Computed values

Within PET-MAD (a learned potential), the second configuration of the (11-24) grain boundary in ruthenium is found to have a grain boundary energy of 1.80 J/m^2 and a grain boundary expansion of 0.227 angstrom.
a Σ19(116) grain boundary in Ir, second form was studied in PET-MAD (a learned potential), where its grain boundary energy equals 1.63 J/m^2 and its grain boundary expansion equals 0.257 angstrom.